DFT results

Task: estimate the DFT-LDA result for a (10-10)-oriented rhombohedral BaPdAg2Ga4 surface [R-3m] (d_slab = 3.8 Å) (remark: doubtful).
Answer: D(E) averaged from about 0.2 eV below to about 0.2 eV above E_F 0.494 states/eV per atom

Q: What does TASK give for a (10-10)-oriented hexagonal Zr2Ta3Ir surface [P6_3/mmc] (d_slab = 4.8 Å)?
A: The D(E) averaged from about 0.2 eV below to about 0.2 eV above E_F is 1.027 states/eV per atom.

Q: What does mBEEF give for a (100)-oriented tetragonal Ti2PdZn surface [I4/mmm] (d_slab = 3.8 Å) (remark: doubtful: the average over energy may be far from the value at the Fermi level itself, and can even change the other way)?
A: The D(E) averaged from about 0.2 eV below to about 0.2 eV above E_F is 1.113 states/eV per atom.

Task: estimate the HISS result for a (10-10)-oriented hexagonal Zr2NiZn3 surface [P6_3/mmc] (d_slab = 13.2 Å).
Answer: D(E) averaged from about 0.2 eV below to about 0.2 eV above E_F 0.599 states/eV per atom

Task: estimate the BEEF-vdW result for a (100)-oriented orthorhombic VCoGe surface [Pnma] (d_slab = 6.0 Å).
Answer: D(E) averaged from about 0.2 eV below to about 0.2 eV above E_F 0.846 states/eV per atom

Q: What does HSE give for a (110)-oriented monoclinic Rh2CoSe6 surface [C2/m] (d_slab = 14.3 Å)?
A: The D(E) averaged from about 0.2 eV below to about 0.2 eV above E_F is 0.230 states/eV per atom.

Task: estimate the r²SCAN result for Ta3Mo5 [I4mm].
Answer: D(E) averaged from about 0.2 eV below to about 0.2 eV above E_F 0.473 states/eV per atom

Q: What does DFT-LDA give for the (110) surface of ZrV2Ru3 [P4/mmm] (4.2 Å film)?
A: The D(E) averaged from about 0.2 eV below to about 0.2 eV above E_F is 0.929 states/eV per atom.

Q: What does DFT-LDA give for rhombohedral Sr2MgZn [R3m]?
A: The D(E) averaged from about 0.2 eV below to about 0.2 eV above E_F is 1.073 states/eV per atom and the Fermi-surface average of v_F is 3.615 10⁵ m/s.

Q: What does HSE give for tetragonal Sc2IrAl [P4/mmm] (remark: doubtful: the k-mesh, or the interpolation on it, may be too coarse)?
A: The D(E) averaged from about 0.2 eV below to about 0.2 eV above E_F is 0.279 states/eV per atom.

Task: estimate the AM05 result for a (11-20)-oriented hexagonal ZrAuGa surface [P6_3mc] (d_slab = 8.7 Å).
Answer: D(E) averaged from about 0.2 eV below to about 0.2 eV above E_F 0.821 states/eV per atom

Q: What does GGA-PBEsol give for a (11-20)-oriented rhombohedral Hf2TiNbN4 surface [R3m] (d_slab = 6.2 Å)?
A: The D(E) averaged from about 0.2 eV below to about 0.2 eV above E_F is 0.501 states/eV per atom.

Q: What does r²SCAN give for a thin film exposing the (001) face of Ba2CoN2 (roughly 13 angstroms thick, using the ordered phase's crystallographic axes, outermost nitrogen atoms replaced by phosphorus)?
A: The D(E) averaged from about 0.2 eV below to about 0.2 eV above E_F is 0.157 states/eV per atom, the spin polarization near the Fermi level is 30.10 % and the maximum local spin moment is 2.234 Bohr magnetons.

Q: What does r2SCAN-L give for the (100) surface of HfNb2IrO8 [Cmmm] (10.2 Å film)?
A: The D(E) averaged from about 0.2 eV below to about 0.2 eV above E_F is 0.408 states/eV per atom.

Q: What does vdW-DF3-opt1 give for a (100)-oriented orthorhombic PtAu surface [Cmmm] (d_slab = 8.3 Å) (remark: doubtful)?
A: The D(E) averaged from about 0.2 eV below to about 0.2 eV above E_F is 0.987 states/eV per atom.

Task: estimate the r2SCAN+SOC result for the (010) surface of Sc3PTe [P21/m] (5.8 Å film).
Answer: D(E) averaged from about 0.2 eV below to about 0.2 eV above E_F 0.995 states/eV per atom